Computed values

The reaction N-H* + butanal → N-(butanal·H)* on amorphous Si3N4 with 4.3 NH2 and 4.3 NH per nm² (1.16 nm² cell) was studied in rev-vdW-DF2//r2SCAN+rVV10 (remark: r2SCAN+rVV10 missed its lab check on barriers; its edge-sharing tetrahedra may be unusually reactive; one patch of a glass that a learned potential made; the slab has a lower form), where its activation barrier (from the adsorbed state) equals 0.63 eV and its transition-state energy (relative to the separated reactants) equals 0.01 eV. Within harmonic transition-state theory on optB88-vdW//rev-vdW-DF2, the dissociation step *Ru(C2H5)Cl(CO)3 → *RuCl(CO)3 + *C2H5 on the (0001) facet of Ru (remark: the same calculation in rev-vdW-DF2 missed its lab check on barriers; a ligand is bound by another atom than usual; only an estimate, as no saddle converged) is found to have a log10 of the forward rate constant in s⁻¹ (200 °C) of -1.1, a log10 of the forward rate constant in s⁻¹ (300 °C) of 1.5 and a log10 of the forward rate constant in s⁻¹ (400 °C) of 3.3. Within RPBE, titanium nitride [Fm-3m, cubic] (uniaxial tension along [100] superimposed on a constant hydrostatic tensile stress of 2 GPa, other stress components relaxed, stress and strain relative to the hydrostatic state) (remark: not checked against measurements; in r2SCAN an instability sets in before the peak) is found to have an ideal tensile strength (first peak of the true stress) of 26.9 GPa and an engineering tensile strain at the peak stress of 12.5 %. Within hybrid DFT (HSE06), a calcium-for-gallium substitution in indium gallium zinc oxide [R3m, rhombohedral] (ordered model, q = -1) (remark: its small supercell probably lowers the symmetry) is found to have an on-site force constant of Ca (softest direction) of 14.5 eV/Å², an on-site force constant of Ca (intermediate direction) of 15.0 eV/Å² and an on-site force constant of Ca (stiffest direction) of 15.1 eV/Å². the Ne–Ru pair (neutral atoms, isolated) (lowest electronic state found, relative to the separated-atom limit) was studied in scalar-relativistic LDA (remark: not checked against measurements), where its interaction energy (0.2 Å apart) equals 8268.0 eV, its interaction energy (0.25 Å apart) equals 5110.0 eV, its interaction energy (0.3 Å apart) equals 3323.2 eV, its interaction energy (0.35 Å apart) equals 2271.7 eV, its interaction energy (0.4 Å apart) equals 1620.7 eV and its interaction energy (0.45 Å apart) equals 1187.6 eV. Within B2GP-PLYP-D3(BJ)//ωB97X-D3(BJ), the gas-phase dissociative electron attachment e⁻ + SiH3(OPh) → SiH2(OPh) + H⁻ (remark: not checked against measurements) is found to have a thermochemical threshold energy at 0 K of 3.34 eV. The etch step (*Si)2(*SiH)Si(OH) + HCl(g) → (*Si)2(*SiH)SiCl + H2O(g) (HCl replacing OH) on one-OH-one-H-per-dimer Si(100)-(2×1) with all OH on the same side of the row (A = 1.18 nm² per surface cell) was studied in r2SCAN+rVV10 (remark: not checked against measurements), where its adsorption energy before reaction (negative if bound) equals -0.52 eV, its reaction energy (from the separated reactants to the separated products) equals -0.19 eV, its reaction energy (from the separated reactants to the adsorbed products, before desorption) equals -0.67 eV and its desorption energy of the gaseous product equals 0.48 eV. Within DFT (r2SCAN), a Zn atom (bonded to 4 O; 2.43 Å from the defect) at interstitial H (charge -1; as a hydroxyl; nearest metals Zn at 2.4 Å, Zn at 2.4 Å, Zn at 2.6 Å, Zn at 2.8 Å and Zn at 2.9 Å) in amorphous indium-zinc oxide (1:5 In:Zn) (remark: such values missed their lab check; a learned potential made the glass; it may ionize in a larger cell; metals trap two of the electrons, and in HSE06 such forms are almost never as stable as charge +1; includes a lasting rearrangement of the glass) is found to have a quadrupole coupling C_Q of ⁶⁷Zn of 13.7 MHz and a field-gradient asymmetry η of 0.50. Within r2SCAN+rVV10, pseudomorphic Ta on Al(110) (remark: this method missed its lab check on wetting) is found to have an energy per atom to add monolayer 1 from the unstrained bulk metal (negative if it wets) of 1.24 eV, an energy per atom to add monolayer 2 from the unstrained bulk metal of -0.03 eV, an energy per atom to add monolayer 3 from the unstrained bulk metal of 0.31 eV, a change in surface energy from the first monolayer, against the bulk metal of 1.77 J/m², a binding energy per atom of the first monolayer against free atoms (positive if bound) of 7.06 eV and an energy per atom to bury the first monolayer under the substrate's top layer of -1.61 eV. Bis(tert-butylimido)bis(dimethylamido)molybdenum adsorbed on a full inhibitor layer of pyridine (bound by pyridine → C5H4N* + ½ H2; 4.6 per nm²), less one molecule per cell, on clean (110) surface of molybdenum (slab cell with a surface area of 1.54 nm²) was studied in r2SCAN+rVV10 (remark: not checked against measurements; its electronic state is in doubt), where its molecular adsorption energy (negative if bound) equals -0.86 eV. the reaction SiF2CH3* → SiFCH3* + F* on W(110) was studied in harmonic transition-state theory on RPBE//rev-vdW-DF2, where its log10 of the forward rate constant in s⁻¹ (200 °C) equals 7.4, its log10 of the forward rate constant in s⁻¹ (300 °C) equals 8.4, its log10 of the forward rate constant in s⁻¹ (400 °C) equals 9.1 and its log10 of the backward rate constant in s⁻¹ (300 °C, per site at unit coverages) equals 9.7. polar orthorhombic ZrO2 with Te substituting for 6.25% of the cations (unstressed, one Zr30Te2O64 SQS, uniform polarization inversion, SA-type oxygen displacement across the cation planes, Pbcm structure on the path) was studied in DFT-PBEsol (remark: not checked against measurements), where its switching barrier equals 146.1 meV per formula unit, its energy of the reversed state relative to the start, with the dopants left in place equals 0.0 meV per formula unit and its spontaneous polarization (half the charge switched along c) equals 69.5 μC/cm². a freestanding (001)-oriented monoclinic HfO2 (P21/c) thin film with a thickness of 6 cation layers (F substituted for O at 2 F per O, 1 O replaced per 26 Å² on each face) was studied in r2SCAN+rVV10 (remark: not checked against measurements), where its mean bond length of F bound to 2 cations (at the surface) equals 2.13 Å, its mean Bader charge of F bound to 2 cations (at the surface) equals -0.75 e, its mean bond length of O bound to 2 cations (at the surface) equals 1.96 Å, its mean Bader charge of O bound to 2 cations (at the surface) equals -1.23 e, its mean bond length of O bound to 3 cations (at the surface) equals 2.08 Å and its mean Bader charge of O bound to 3 cations (at the surface) equals -1.30 e. Within RPBE, nickel monosilicide [Pnma, orthorhombic] (MnP structure with b < a < c, under uniaxial tensile stress in the [010] direction) (remark: the same calculation in r2SCAN missed its lab check; not well converged with the k-mesh, so an early peak may not be real) is found to have an ideal tensile strength (first peak of the true stress) of 12.5 GPa. A Ga atom (neighbours O at 1.85, 1.85, 1.86 and 1.93 Å; nearest metal Ga at 3.05 Å; 4.61 Å from the defect) at an O vacancy (charge +1; the missing O was bonded to 1 In and 2 Ga; nearest metals Ga at 1.8 Å, Ga at 2.0 Å, In at 2.1 Å, Ga at 3.6 Å and Ga at 3.6 Å) in amorphous indium-gallium oxide (1:5 In:Ga) was studied in HSE06 on r2SCAN geometries (remark: not checked against measurements; a learned potential made the glass; this method's Ga and In couplings were 30 to 70% too small in two measured radicals; the isotropic part lacks core polarization; this form is never the stable one in HSE06), where its isotropic ⁶⁹Ga hyperfine coupling equals 53.6 MHz, its principal ⁶⁹Ga hyperfine value (smallest in size) equals 50.7 MHz, its principal ⁶⁹Ga hyperfine value (middle in size) equals 51.2 MHz and its principal ⁶⁹Ga hyperfine value (largest in size) equals 58.7 MHz. γ-TiAl(110) (Al termination) with a NO adlayer (lateral cell area: 1.37 nm²) was studied in rev-vdW-DF2 (remark: at best metastable in rev-vdW-DF2), where its work function (4.4 per nm²) equals 5.50 eV, its mean Bader charge per adsorbate (4.4 per nm²) equals -2.20 e, its work function (9.5 per nm²) equals 5.90 eV and its mean Bader charge per adsorbate (9.5 per nm²) equals -1.92 e. Within r2SCAN + T-matrix and Boltzmann transport, a tungsten-for-boron substitution in zinc blende boron nitride (neutral charge state, 1 unpaired electron, defect concentration 1 × 10²⁰ cm⁻³) (remark: this method missed its lab check; leaves out scattering by the defect's spin or reorientation; the force constants are rough) is found to have a mean phonon-defect scattering rate from the force-constant change alone (3 THz) of 0.66 ns⁻¹, a mean phonon-defect scattering rate from the force-constant change alone (4 THz) of 2.5 ns⁻¹, a mean phonon-defect scattering rate from the force-constant change alone (6 THz) of 29 ns⁻¹, a mean phonon-defect scattering rate from the force-constant change alone (8 THz) of 310 ns⁻¹, a mean phonon-defect scattering rate from the force-constant change alone (12 THz) of 180 ns⁻¹ and a mean phonon-defect scattering rate from the force-constant change alone (16 THz) of 160 ns⁻¹. Within transition-state theory on HSE06-D3(BJ)//r2SCAN+rVV10, Mo(CO)6 adsorbed on a full inhibitor layer of pivalic acid (bound by tBuCOOH + OH* → C5H9O2* + H2O; 2.8 per nm²) on amorphous SiO2 film surface with an areal OH density of 4.1/nm² (surface cell area 1.45 nm², p = 10 Pa) (remark: not checked against measurements; one patch of a glass that a learned potential made; the slab has a lower form; with estimated vibrations) is found to have a log10 of the equilibrium fractional coverage by the intact molecule, ignoring reactions (250 °C) of -7.8. Within DFT (r2SCAN), regular O site near the interface between amorphous InGa3Zn2O8 and amorphous Al2O3 on top of it (0.4 Å into the amorphous Al2O3 from interface 2, total charge +1, reaction: O-H → H on another O, sought towards the channel's middle) (remark: one path at one site in one model; not checked against measurements) is found to have a reverse barrier of 0.90 eV. the gas-phase reaction ReI(CO)5 → Re(CO)5 + I was studied in r2SCAN-D4//PBE0-D3(BJ), where its bond dissociation enthalpy at 298 K equals 241.0 kJ/mol. A tungsten-for-silicon substitution in 4H-silicon carbide (at the k site of Si, total magnetic moment 1 μ_B for q = +1 and 2 μ_B for q = 0) was studied in DFT (r2SCAN) (remark: such values missed their lab check), where its relaxation energy (charge +1, from the geometry of charge 0) equals 0.31 eV, its Huang Rhys factor (charge +1, from the geometry of charge 0) equals 4.3, its effective phonon energy (charge +1, along the +1/0 configuration coordinate) equals 61 meV, its relaxation energy (charge 0, from the geometry of charge +1) equals 0.30 eV, its Huang Rhys factor (charge 0, from the geometry of charge +1) equals 4.2 and its effective phonon energy (charge 0, along the +1/0 configuration coordinate) equals 60 meV. Within CCSD(T)//PBE0-D3(BJ), the gas-phase reaction NiBr2 + H2 → NiHBr + HBr (remark: not checked against measurements; the program warned about an electronic state) is found to have a reaction enthalpy at 298 K of 134.9 kJ/mol. H interstitial in amorphous In-Ga-Zn-O (In:Ga:Zn = 2:1:2) (161-atom cell, configuration 2) was studied in DD-PBE0 + transition-state theory with r2SCAN prefactors (remark: a learned potential made the glass; the activation energy is too high, to judge by measurements), where its activation energy of the defect's diffusivity (charge +1, 100 to 400 °C) equals 1.54 eV and its log10 of the diffusivity's Arrhenius prefactor in cm²/s (charge +1, 100 to 400 °C) equals -0.8. the loss of one H atom from adsorbed CH3C(CH2)NH2 to the Co(0001) surface, leaving CH3C(CH)NH2* and H* was studied in rev-vdW-DF2 (remark: not checked against measurements), where its reaction energy (each species adsorbed separately) equals -0.18 eV.